Calculated properties

Within GFN1-xTB (tight binding), a neutral Al_P center (site 2 of 5) in AlB6P5As2 in Cm, #8 (42-atom host supercell) is found to have a near-Fermi-level density of states (DOS, window half-width ≈ 0.4 eV) of 0.075 states/eV per atom.
Pb3TeO4I2 in Amm2, #38 was studied in hybrid DFT (HSE06), where its E_f equals -1.03 eV/atom.
Within DFT-LDA, VHf3Te8 in R-3m, #166 is found to have a spin polarization around the Fermi energy of 36.68 %.
Within optB88-vdW, the LaCsSTe (11-20) surface in R3m, #160 (thickness t = 6.7 Å) is found to have an ionization potential of 3.90 eV.